Computed values

At the GGA-PBEsol level, Pt2GeSi (Pmc21) shows a cell volume per atom of 15.5 Å3/atom. At the r²SCANh level, tetragonal Ba2WTeO8 (No. 82) shows a computed band gap of 4.58 eV. At the GGA-PBEsol level, a (100) slab of orthorhombic RuFe2 (No. 69) (4.3 Å thick layer) shows an electron work function of 3.67 eV. According to LAK, tetragonal Sr2SeS (No. 123) has a cell volume per atom of 29.9 Å3/atom.